Computed values

fully CH3-terminated Si(111) surface, one impact of a neutral 50 eV Ar atom, normal incidence, aimed 0.1 Å from the highest Si atom, on a line passing 0.96 Å from H 2.3 Å above the top and 0.99 Å from H 2.3 Å above the top, slab at 0 K, at the moment of greatest force on the projectile / RPBE on r²SCAN geometries (remark: not checked against measurements; one trajectory, not a mean) / potential energy U, with U = 0 for the slab at rest and the projectile infinitely far away 13.00 eV